Calculated properties

| Crystal | Space group | System | Theory | Remark | Result |
|---|---|---|---|---|---|
| solid Ga(C9H16NO2)3 (C9H16NO2 has SMILES CCOCCN=C(C)C=C(C)[O-]) | - | molecular crystal, space group P21/c, 4 formula units per primitive cell | rev-vdW-DF2 | - | calculated density 1.301 g/cm^3; length of the crystallographic unique axis 8.537 angstrom |
| non-crystalline In–Ga–Zn oxide with [In]:[Ga]:[Zn] = 1:3:6 | - | Ga atom (bonded to 4 O; 3.08 Å from the defect) at an O vacancy with one H 2.3 Å away (charge -1; as H on metal; the missing O was bonded to 1 Ga and 3 Zn; the metals nearest to the vacant site are Ga at 1.5 Å, Zn at 1.7 Å, Zn at 1.7 Å, Zn at 2.6 Å and In at 3.4 Å) | r2SCAN meta-GGA | such values missed their lab check; a learned potential made the glass; metals trap two of the electrons, and in HSE06 such forms are almost never as stable as charge +1 | ⁷¹Ga QCC (C_Q) -16.2 MHz; asymmetry parameter of the nuclear quadrupole interaction 0.76 |
| H-Ge(111) surface with each top Ge atom singly terminated | - | etch step (*Ge)SiH(OH)2 + HCl(g) → *GeH + SiHCl(OH)2(g) (HCl breaking the last Si-Ge back bond), 1.25 nm² cell | RPBE//r²SCAN+rVV10 | r2SCAN+rVV10 missed its lab check on barriers | ΔE‡ relative to the adsorbed reactants 1.37 eV; ΔETS vs. isolated reactants 1.32 eV; backward barrier from the surface-bound products 2.14 eV |
| near-interfacial nitrogen vacancy in the Si3N4/GaN(1-100) system | - | 6.3 Å into the GaN from interface 2, at a site bonded to 4 Ga | HISS | one site in one model; the same calculation in HSE06 missed its lab check | trap energy ET − EV for the +1/0 transition, with respect to the GaN valence band 3.51 eV; trap energy ET − EV for the 0/-1 transition, with respect to the GaN valence band 3.60 eV |
| monoclinic hafnium(IV) oxide | No. 14 | Ni in an interstitial position (Ni_i), net spin 1 μB at charge -1 and 0 μB at charge -2 | r2SCAN meta-GGA | one charge is never the lowest (negative U); the host also self-traps holes; such energies were too low in their lab check | vertical luminescence energy for valence-band hole capture, initial defect charge -2 2.50 eV |
| a-SiO2 (4.1 OH/nm²) | - | band of the Si-O stretch of OH bonded to Si (mixed with the motion of the slab's own bonds; Si-O stretch of O bonded to Mo and Si; the higher in wavenumber of 2 such; 4 modes per cell) at the reacting site after the step O-H* + O-MoOCl3* → (O)2MoOCl2* + HCl (earlier: MoOCl4 binds at O-H and loses Cl as HCl), 1.5 nm² cell | rev-vdW-DF2 | not checked against measurements; one small patch, and a learned potential made the glass; the product may have lower forms | per-cell infrared absorption intensity for light polarized normal to the surface 210 km/mol |
| supported Ru_2 cluster on SiC(0001) (4H polytype, one terminal H on every top Si site) | - | lowest form found, including any reaction with the surface | r²SCAN+rVV10 | this method missed its lab check; it reacts with the surface, and a lower structure may well be missing | Eb/n relative to isolated adatoms (positive = attractive) 0.56 eV |
| beta-gallium sesquioxide | - | C–Si complex (C_O–Si_Ga), charge 0, at a 3-fold site of O and a 4-fold site of Ga, C1 symmetry, local vibrational mode: the 3rd highest of 4 | RPBE at r²SCAN's lattice | its lab check passed, but had no case like this; may lie within the host's longitudinal optical band | harmonic wavenumber ν̃ 829 cm^-1 |
| Si-Si scission by HF(aq) (Si model cluster: SiH2(SiH3)-SiH3) | - | 4 further explicit waters, etchant at 1 mol/L, direct path with no adduct | r²SCAN-D4/SMD//B3LYP-D4 | this method missed its lab check | reactant-complex free energy at 25 °C, referenced to the free reactants 30.2 kJ mol⁻¹; Gibbs energy of activation Δ‡G at 25 °C referenced to the separated reactants (Si–F bond making, Si–Si bond breaking, 3 hydrogen transfers) 106.0 kJ mol⁻¹; G(product complex) − G(separated reactants) at 25 °C -29.5 kJ mol⁻¹ |
| Cu solute at the Σ9(114)[1-10] STGB in fcc Ir | - | one solute atom per 1.25 nm² | DFT (PBEsol) | only its sign in r2SCAN was checked against measurements; the parted cell's thin grains changed as it relaxed | Rice-Wang change in cleavage work per impurity atom (negative when embrittling), impurity left in place on cleavage -0.36 eV |
| niobium monophosphide (NbP) | No. 109 | freestanding (112) thin film (t = 0.66 nm), 6 atomic layers, unlike faces with the top one Nb-terminated, with 3.4 H atoms/nm² adsorbed in an ordered layer on the top face | r2SCAN meta-GGA | not checked against measurements; for the clean film: magnetic here, unlike the bulk, perhaps spuriously | adsorption energy per H atom relative to ½ H2 (negative = bound, no ZPE) -0.86 eV |
| zircon (ZrSiO4) | - | Y–H complex (Y_Zr–H_i), in its lowest form at each charge | HSE06 hybrid DFT | the pair may not be bound; not checked against measurements | lowest principal value of the elastic dipole tensor for q = -2, EF = E_VBM (positive = expansive) 10.5 eV; intermediate principal value of the elastic dipole tensor (positive = expansive) for charge state -2, Fermi level at the VBM 17.2 eV; largest principal value of the elastic dipole tensor in charge state -2 with the Fermi level at the VBM (positive for lattice expansion) 25.3 eV |
| the gas-phase silylation Ir(acac)3 + SiH4 → Ir(SiH3)(acac)2 + Hacac | - | Hacac: acetylacetone (enol), acac: acetylacetonate | ωB97X-D3(BJ) | - | distance between the newly bonded Ir and Si atoms in the first product 2.26 angstrom; Mayer bond order between the newly bonded Ir and Si atoms in the first product 1.19; Hirshfeld partial charge on the Ir atom of the first product 0.21 e; r(H–O) for the bond formed in the second product 1.01 angstrom; H-O Mayer BO (bond formed, product 2) 0.86 |
| hydrogen interstitial near the heterointerface of an amorphous La2O3 film on amorphous SiO2 | - | 2.4 Å into the amorphous SiO2 from interface 1, bonded to 1 O at charge +1, bonded to 1 Si at charge -1 | TASK | one site in one model; a metastable level in HSE06; the same calculation in HSE06 missed its lab check | +1/0 CTL referenced to the VBM of amorphous La2O3 3.28 eV |
| bixbyite In2O3 | Ia-3 | vanadium (V, which isn't a vacancy) on In's site, charge +1, spin 1/2, on the In site with 6 O at a mean 2.19 Å, about C2 symmetry, nucleus: V with 6 O at 1.88 to 2.19 Å, part of the defect and with the most spin | DD-PBE0 on HSE06 geometries | - | atomic spin population (Voronoi partitioning) 1.001 electrons |
| SiH3(NMe2) adsorbed on bare WC(0001), ending in W | - | coverage 1.14 per nm², intact | r²SCAN+rVV10 | - | shortest adsorbate–surface Si–W distance 2.54 angstrom; shortest adsorbate–surface N–W distance 2.31 angstrom; shortest adsorbate–surface H–W distance 1.83 angstrom; largest change in Si-H bond length on adsorption 0.222 angstrom; largest change in Si-N bond length on adsorption 0.108 angstrom; largest change in C-N bond length on adsorption 0.025 angstrom |
| amorphous In-Ga oxide (In:Ga = 1:1) | - | O atom (bonded to 3 In and 1 Ga; 2.87 Å from the defect) at an O vacancy holding one H (charge +1; as H on metal; the missing O was bonded to 1 In and 2 Ga; nearest metals Ga at 1.6 Å, In at 2.2 Å, Ga at 2.8 Å, In at 3.4 Å and Ga at 3.6 Å) | r2SCAN meta-GGA | not checked against measurements; a learned potential made the glass; includes a lasting rearrangement of the glass; without the cell's charged background, about 0.2 eV higher per unit of positive charge; with the core hole its sign may differ | ΔEB(O 1s, initial state) with respect to the pristine-film O average 0.89 eV; initial-state ΔBE(O 1s) vs. the same atom without the defect 0.08 eV |
| cubic SrTiO3 (Pm-3m) with Si on 3.7% of the Ti sites (6.2×10²⁰ cm⁻³) | - | periodic array of neutral dopants, at the undoped r2SCAN lattice, no spin-orbit coupling | TASK on r²SCAN geometries | the same calculation in HSE06 missed its lab check | calculated bandgap shift upon doping, measured between the host-like band edges -0.033 eV |
| dissociation of adsorbed Al(CH3)3 into adsorbed Al(CH3)2 and CH3 on Al-terminated RuAl(100) with 14.9 preadsorbed F atoms per nm² | - | 1.07 nm² cell | rev-vdW-DF2 | this method missed its lab check on clean surfaces' barriers; the surface itself rearranges; any barrier to entering the layer is left out | ETS relative to the gas-phase reactant -0.26 eV |
| CH3CH2CH2CH3(ads) → CH3CH2CH2CH2(ads) + H(ads) on the Rh(100) surface | - | - | RPBE//rev-vdW-DF2 | the reactant is unbound in this method, so this means little | ETS − EIS, with the adsorbed reactant as initial state 0.70 eV |
| molybdenum monophosphide (MoP) | No. 187 | Sn dopant on a Mo site (Sn_Mo) | r2SCAN meta-GGA | - | Sn Bader charge 0.95 e; Sn site moment, m(Sn) 0 Bohr magnetons; V_rel 11.1 Å3; nearest Sn–P separation 2.61 angstrom; nearest Sn–Mo separation 3.20 angstrom |
| H-covered Si(111) | - | reaction CH3(g) + H* → CH4(g) (abstraction by a radical) at a surface Si atom, 1.15 nm² cell | transition-state theory on RPBE//r²SCAN+rVV10 | r2SCAN+rVV10 missed its lab check on barriers | log10 of the number of barrier crossings per second per free site from the gas at 1 Torr, 400 °C 3.1; log10 of the number of barrier crossings per second per free site from the gas at 1 Torr, 600 °C 3.4; log10 of the number of barrier crossings per second per free site from the gas at 1 Torr, 800 °C 3.7; log10 of the number of barrier crossings per second per free site from the gas at 1 Torr, 1000 °C 3.9 |
| gaseous AlCl(OH) | - | name: chloro(hydroxo)aluminium | G0W0@ωB97X-D3(BJ)//ωB97X-D3(BJ) | not checked against measurements | EB of occupied level 1 (numbered from the HOMO, degenerate levels grouped) 8.8 eV; EB of occupied level 2 (numbered from the HOMO, degenerate levels grouped) 12.1 eV; EB of occupied level 3 (numbered from the HOMO, degenerate levels grouped) 12.1 eV; EB of occupied level 4 (numbered from the HOMO, degenerate levels grouped) 12.7 eV; EB of occupied level 5 (numbered from the HOMO, degenerate levels grouped) 13.0 eV; EB of occupied level 6 (numbered from the HOMO, degenerate levels grouped) 13.4 eV |
| aluminum (111) (clean starting surface, added bromine coverage 7.3 nm⁻²) | - | recoil ejection of AlBr2 from the surface, kick along the outward normal to the group AlBr2 as a whole, which has 2 Al-Br bonds to the surface and whose Al lies 1.27 Å below the highest atom, 0.83 nm² cell at 0 K, one trajectory after a recoil of 3.434 eV, the departing fragment being the kicked atoms with any ligands that hung on them, less any that have broken away | r²SCAN molecular dynamics | - | Δz of the departing fragment at 31.23 fs 0.56 angstrom; Δz of the departing fragment at 62.4 fs 1.03 angstrom; Δz of the departing fragment at 113.05 fs 1.51 angstrom |